Computed values

Q: What does r2SCAN+rVV10 give for a surface Hf atom (bonded to 6 O, and to O of the adsorbate; 1.6 Å below the adsorbate-free surface's top heavy atom) beside the adsorbed product of the step O-SiMe2(NMe2)* + H2O → O-SiMe2(OH)* + HNMe2 (earlier: SiMe2(NMe2)2 binds at O-H and loses NMe2 as HNMe2) on hydroxylated monoclinic HfO2(-111), with 2.3 terminal OH and 2.3 bridging OH per nm² (coverage 0.76 per nm²) (remark: the product may have lower forms)?
A: The distance from Hf to its nearest bonded O neighbour is 2.05 Å, the longest Hf–O bond is 2.28 Å and the hafnium–oxygen bond distance to the adsorbate is 2.26 Å.